DFT results

bare Ru(0001), reaction RuCpEt(CO)2 → Ru(C5H5)Et(CO)* + CO* (RuCpEt(CO)2 = dicarbonyl(cyclopentadienyl)(ethyl)ruthenium), 1.01 nm² cell; RPBE//r²SCAN+rVV10 (remark: not checked against measurements); reaction energy (from the separated reactants to the adsorbed products, with the surface annealed) -0.90 eV
bare Mo(110) slab, reaction HfCl4 → HfCl4* (between the inhibitors) at a full inhibitor layer of trimethoxy(propyl)silane (bound by Si(nPr)(OMe)3 → SiC5H13O2* + CH2O* + ½ H2; 2.0 per nm²), in-plane cell area 1.54 nm²; rev-vdW-DF2//r²SCAN+rVV10 (remark: not checked against measurements; the inhibitors move aside, over an unknown barrier); reaction energy (from the separated reactants to the adsorbed products) -1.56 eV